First-principles data

PBEsol + Boltzmann transport with a constant mean free path run on ullmannite-type PdSbS, after r2SCAN structural relaxation (remark: not checked against measurements) finished: [ρ(B) − ρ(0)]/ρ(0) (orbital, B ⊥ J, mean of three axes, Bλ = 100 T nm) = 2.0 %, [ρ(B) − ρ(0)]/ρ(0) (orbital, B ⊥ J, mean of three axes, Bλ = 1000 T nm) = 68 %, longitudinal orbital MR (three-axis average, field × mean free path = 100 T nm) = 0.76 %, longitudinal orbital MR (three-axis average, field × mean free path = 1000 T nm) = 19 %
transition-state theory on r2SCAN+rVV10 run on HfO₂(-111) (monoclinic, fluorinated surface, 18.3 F/nm²), ligand transfer F* + AlCl(CH3)2 → Cl* + AlF(CH3)2, which hands Cl to a top Hf atom (originally bonded to 5 F and 3 O), cell area 1.31 nm² (remark: this method missed its lab check on barriers; a lower path may exist; the products lie above the transition state; the starting site has a lower form; the surface is metastable, as it has a lower form) finished: log10 of the rate in s⁻¹ at which a free site reacts over the barrier with the gas at 1 Torr, 350 °C = 4.2, log10(k/s⁻¹) from the adsorbed state at 150 °C = 3.5, log10(k/s⁻¹) from the adsorbed state at 250 °C = 5.2, log10(k/s⁻¹) from the adsorbed state at 350 °C = 6.3
B3LYP-D4/C-PCM run on the first intermediate in the aqueous cleavage of the Hf-O bond of Hf(OH)3-OSi(OH)3 (a cluster model of a silicate of Hf) by HF, 3 further explicit waters, etchant at 1 mol/L, a path on which the metal first binds the new group; at this point: with the bond whole and a new group other than water on the metal finished: Hf-O bond distance (bond to the leaving group) = 2.041 Å, interatomic distance between Hf and F in the new bond = 2.015 Å, bond angle between the newly attached and departing groups = 165 °
harmonic transition-state theory on r2SCAN+rVV10//rev-vdW-DF2 run on reaction Ru(tmm)(CO)3* → Ru(tmm)(CO)2* + CO* on Al-terminated RuAl(100), tmm: trimethylenemethane (remark: the same calculation in rev-vdW-DF2 missed its lab check on barriers; DFT didn't follow the whole path) finished: lg(k_fwd/s⁻¹) at 200 °C = 7.6, lg(k_fwd/s⁻¹) at 300 °C = 8.4, lg(k_fwd/s⁻¹) at 400 °C = 8.9, log10 of the reactive uptake coefficient per gas-surface collision at T = 300 °C = 0.0
harmonic transition-state theory on rev-vdW-DF2 run on CHCO(a) → CH(a) + CO(a) on the ruthenium (0001) surface (remark: this method missed its lab check on barriers) finished: lg(k_fwd/s⁻¹) at 200 °C = 10.0, lg(k_fwd/s⁻¹) at 300 °C = 10.6, lg(k_fwd/s⁻¹) at 400 °C = 11.1, log10 of the reverse reaction rate per site in s⁻¹ at unit coverages and 300 °C = 1.9
binary-encounter-Bethe (BEB) theory on Hartree-Fock orbitals with an ωB97M-V threshold run on gaseous i-C3F7OCH3, name: heptafluoroisopropyl methyl ether (remark: not checked against measurements) finished: Maxwellian electron-impact ionization rate coefficient at Te = 2 eV = 3.7e-17 m³/s, Maxwellian electron-impact ionization rate coefficient at Te = 3 eV = 5e-16 m³/s, Maxwellian electron-impact ionization rate coefficient at Te = 5 eV = 5.7e-15 m³/s, Maxwellian electron-impact ionization rate coefficient at Te = 10 eV = 4.9e-14 m³/s
r2SCAN+rVV10//rev-vdW-DF2 run on triniobium octabromide in R-3m (remark: not checked against measurements; open d shells are described poorly without a U) finished: enthalpy of formation (from solid Nb and Br₂ gas) = -1.35 eV/atom
HISS run on zincblende silicon carbide, Ni atom occupying a Si lattice site, N↑ − N↓ equivalent to 1 μB at q = +1 and 2 μB at q = 0 (remark: such values missed their lab check) finished: vertical optical emission energy, conduction band to defect, charge +1 before capture = 1.86 eV, vertical optical transition energy for electron ionization at q = 0 = 2.48 eV, vertical emission energy for radiative hole capture at charge state 0 = 0.27 eV, vertical photoionization energy for hole emission from charge state +1 = 0.89 eV
HSE06 on r2SCAN geometries run on amorphous In-Ga-Zn-O (In:Ga:Zn = 1:1:2), In atom (bonded to 4 O at 1.99 to 2.11 Å), quenched, defect-free, sample ID 1 (remark: such values missed their lab check, which had only other elements; a learned potential made the glass) finished: ¹¹⁵In quadrupolar coupling constant C_Q = -360 MHz
ωB97M-V//ωB97X-D3(BJ) run on the gas-phase oxidative addition Co(CO)3 + SiH2Cl2 → Co(SiH2Cl)Cl(CO)3 (remark: this method missed its lab check on activation energies) finished: Δ‡H at 298 K (doublet PES, referenced to separated reactants) = 4.0 kJ mol⁻¹
HSE06-D3(BJ)//r2SCAN+rVV10 run on hydroxylated α-cristobalite SiO₂(101) with 4.9 single silanols per nm², reaction Sn-O-H* + Hf(NMe2)4 → Sn-O-Hf(NMe2)3* + HNMe2 (next cycle's ligand exchange; following O-H* + SnCl4 → O-SnCl3* + HCl and then O-SnCl3* + H2O → O-SnCl2(OH)* + HCl and then O-SnCl2(OH)* + H2O → O-SnCl(OH)2* + HCl and then O-SnCl(OH)2* + H2O → O-Sn(OH)3* + HCl; the grafted Sn is bonded to one O and one OH of the surface), surface supercell of 1.63 nm² (remark: not checked against measurements; other bonds change too) finished: reaction energy from separated reactants to separated products = -1.53 eV, reaction energy to the adsorbed product state, referenced to the separated reactants, before desorption = -3.04 eV, E_des (product) = 1.51 eV
PBEsol + dilute-defect thermodynamics run on scandium trialuminide in Pm-3m, Sc-rich by 0.2 at.% (remark: the same calculation in r2SCAN missed its lab check on diffusion in compounds; no saddle was resolved above the path's highest minimum; the saddle point is unconfirmed) finished: apparent activation energy for interstitial-mediated diffusion at 300 °C, Al interstitial, formation plus migration = 3.66 eV